alpha-quartz SiO2 in P3221, C on O's site next to Mg on Si's site, charge -1, spin 1/2, about C1 symmetry, nucleus: O with 1 C at 1.40 Å and 1 Si at 1.60 Å, 1.4 Å from the atom with the most spin | DD-PBE0 on HSE06 geometries | ¹⁷O isotropic hyperfine coupling constant: -13.9 MHz | ¹⁷O axial hyperfine parameter b with A∥ = a + 2b: -15.8 MHz | electric quadrupole interaction constant eQV_zz/h of O-17: -9.79 MHz | Voronoi atomic spin population ρ: 0.087 electrons
indium gallium zinc oxide (InGaZnO4) in P2/m, Sn–vacancy defect pair (SnIn–VGa), Ga and Zn ordered in rows, charge -1, spin 1/2, on the In site with 6 O at a mean 2.19 Å, about C1 symmetry, nucleus: O with 2 Ga at 1.91 Å and 1 Zn at 1.99 Å, 2.59 Å from the atom with the most spin | DFT-HSE06 | ¹⁷O isotropic hyperfine coupling constant: -7.28 MHz | ¹⁷O axial hyperfine parameter b with A∥ = a + 2b: -7.20 MHz | electric quadrupole interaction constant eQV_zz/h of O-17: 4.79 MHz | asymmetry parameter η: 0.62 | Voronoi atomic spin population ρ: 0.037 electrons | Ns↑ − Ns↓ in the atom's PAW sphere: 0.001 electrons
baddeleyite-type HfO2, Hf-site vacancy (VHf), charge +1, spin 1/2, about C1 symmetry, nucleus: O with 3 Hf at 2.04 to 2.10 Å, 2.82 Å from the atom with the most spin | DFT-HSE06 (remark: a lower, rearranged state exists; the state is in doubt) | ¹⁷O isotropic hyperfine coupling constant: -4.30 MHz | ¹⁷O axial hyperfine parameter b with A∥ = a + 2b: -2.39 MHz | Voronoi atomic spin population ρ: 0.011 electrons | Ns↑ − Ns↓ in the atom's PAW sphere: 0.001 electrons | PAW-sphere p spin population of the atom: 0.010 electrons
HfSiO4 in I4_1/amd, Hf-site vacancy (VHf), charge -1, spin 1/2, about C1 symmetry, nucleus: O with 1 Si at 1.63 Å and 2 Hf at 2.11 to 2.33 Å, 2.74 Å from the atom with the most spin | DD-PBE0 on HSE06 geometries (remark: this charge is never the stable one) | ¹⁷O isotropic hyperfine coupling constant: -6.80 MHz | ¹⁷O axial hyperfine parameter b with A∥ = a + 2b: -5.60 MHz | electric quadrupole interaction constant eQV_zz/h of O-17: 2.91 MHz | Voronoi atomic spin population ρ: 0.029 electrons
m-ZrO2, O self-interstitial (O_i), charge -1, spin 1/2, about C1 symmetry, nucleus: O with 2 O at 2.04 to 2.32 Å and 3 Zr at 2.11 to 2.36 Å, part of the defect and with the most spin | DD-PBE0 on HSE06 geometries (remark: this charge is never the stable one) | ¹⁷O isotropic hyperfine coupling constant: -52.1 MHz | ¹⁷O axial hyperfine parameter b with A∥ = a + 2b: -95.3 MHz | electric quadrupole interaction constant eQV_zz/h of O-17: -8.43 MHz | Voronoi atomic spin population ρ: 0.589 electrons
anatase (TiO2), Al atom occupying a Ti lattice site (AlTi), charge +1, spin 1, about Cs symmetry, nucleus: O with 3 Ti at 1.91 to 2.00 Å, 2.73 Å from the atom with the most spin, mean of 2 alike | DFT-HSE06 (remark: a lower, rearranged state exists) | ¹⁷O isotropic hyperfine coupling constant: -4.06 MHz | ¹⁷O axial hyperfine parameter b with A∥ = a + 2b: -2.99 MHz | Voronoi atomic spin population ρ: 0.033 electrons | Ns↑ − Ns↓ in the atom's PAW sphere: 0.001 electrons | PAW-sphere p spin population of the atom: 0.030 electrons
hafnium zirconium oxide (HfZrO4) in Pc, Al atom occupying a Hf lattice site (AlHf), polar orthorhombic phase, Hf and Zr in alternate (001) planes, charge 0, spin 1/2, about C1 symmetry, nucleus: O with 1 Hf at 2.02 Å and 2 Zr at 2.02 to 2.12 Å, 2.81 Å from the atom with the most spin | PBEsol on HSE06 geometries (remark: a lower, rearranged state exists) | ¹⁷O isotropic hyperfine coupling constant: -1.50 MHz | ¹⁷O axial hyperfine parameter b with A∥ = a + 2b: -3.21 MHz | electric quadrupole interaction constant eQV_zz/h of O-17: -0.96 MHz | Voronoi atomic spin population ρ: 0.019 electrons
wurtzite ZnO in P63mc, Si on Zn's site next to a vacancy of Zn, charge +1, spin 1/2, about C1 symmetry, nucleus: O with 4 Zn at 1.96 to 1.99 Å, 3.01 Å from the atom with the most spin | PBEsol on HSE06 geometries | ¹⁷O isotropic hyperfine coupling constant: -1.49 MHz | ¹⁷O axial hyperfine parameter b with A∥ = a + 2b: -7.51 MHz | electric quadrupole interaction constant eQV_zz/h of O-17: -0.58 MHz | Voronoi atomic spin population ρ: 0.044 electrons
alpha-Al2O3, Mg atom occupying an Al lattice site (MgAl), charge +1, spin 1, about C1 symmetry, nucleus: O with 3 Al at 1.84 to 1.92 Å and 1 Mg at 1.96 Å, 4.25 Å from the atom with the most spin | DFT-HSE06 | ¹⁷O isotropic hyperfine coupling constant: -5.35 MHz | ¹⁷O axial hyperfine parameter b with A∥ = a + 2b: -7.51 MHz | Voronoi atomic spin population ρ: 0.084 electrons | Ns↑ − Ns↓ in the atom's PAW sphere: 0.002 electrons | PAW-sphere p spin population of the atom: 0.075 electrons
tetragonal rutile SnO2, oxygen–tin divacancy (VO–VSn), charge -1, spin 1/2, about C1 symmetry, nucleus: O with 2 Sn at 2.07 to 2.09 Å, with the most spin | DD-PBE0 on HSE06 geometries | ¹⁷O isotropic hyperfine coupling constant: -50.6 MHz | ¹⁷O axial hyperfine parameter b with A∥ = a + 2b: -134 MHz | electric quadrupole interaction constant eQV_zz/h of O-17: -14.3 MHz | Voronoi atomic spin population ρ: 0.917 electrons
cubic In2O3, vacancy–H defect pair (V_In–H_i), charge -1, spin 1/2, on the In site with 6 O at a mean 2.19 Å, about C1 symmetry, nucleus: O with 4 In at 2.17 to 2.26 Å, 2.67 Å from the atom with the most spin | DFT-HSE06 (remark: this charge is never the stable one) | ¹⁷O isotropic hyperfine coupling constant: -11.4 MHz | ¹⁷O axial hyperfine parameter b with A∥ = a + 2b: -11.2 MHz | electric quadrupole interaction constant eQV_zz/h of O-17: -1.02 MHz | asymmetry parameter η: 0.78 | Voronoi atomic spin population ρ: 0.060 electrons | Ns↑ − Ns↓ in the atom's PAW sphere: 0.002 electrons